Calculations on a TiNiSi(001) slab [P4/nmm, No. 129] (18.6 Å thick) with DFT (PBE) yield a work function Φ of 3.5 eV.
Calculations on inverse spinel magnesium orthotitanate [Imma, No. 74] with DFT (PBE) yield a lattice constant a of 5.985 Å, a lattice parameter b of 6.018 Å and a unit cell dimension c of 8.541 Å.
With PBEsol+D3, we obtain for a GeSi3C3Sn(11-20) slab [P3m1, No. 156] (6.8 Å thick) (remark: doubtful: it includes the strain energy of another functional's geometry) a specific surface energy of 1.4 J/m^2.
Calculations on ordered MoS0.5SeTe0.5 [P2_1/m, No. 11] with HSE06@PBE yield a theoretical energy band gap of 1.4 eV.
Calculations on CoRhAg2Cu4 [P4/nmm, No. 129] with PET-OMat-S (machine-learned potential) yield a V/N of 14 Å³ per atom.
With DFT (PBE), we obtain for WC-type niobium nitride [P-6m2, No. 187] (ε_biaxial = +0.75%, strain plane (0001)) a density of states within about 0.4 eV of the Fermi energy of 0.142 states/eV per atom.
Calculations on a germanium disulfide-II(110) slab (9.8 Å thick) with HSE06@PBE yield an E_vac − E_CBM of 4.3 eV.
Calculations on neutral Hf on the Ge site (site 2 of 2) in HfSnGe2O8 [Cmm2, No. 35] (24 atoms/cell) with HSE06@PBE yield a theoretical largest energy gap near the Fermi level of 4.234 eV and a theoretical energy separation between the highest filled and lowest empty states of 4.234 eV.